{"compound": "HCO adsorbed on Mo(110) precovered with 6.2 O per nm²", "system": "1.12 nm² cell", "method": "rev-vdW-DF2", "smallest bond length between C of the adsorbate and Mo of the surface [Å]": 2.14, "smallest bond length between O of the adsorbate and Mo of the surface [Å]": 2.08, "C–H bond length in the adsorbate [Å]": 1.10, "C–O bond length in the adsorbate [Å]": 1.39}